Simulation summary

SnSiGe5C (space group Pm) by DFT-r2SCAN => mean nearest-neighbor distance dNN(Si) 2.365 Å, mean nearest-neighbor distance dNN(Ge) 2.205 Å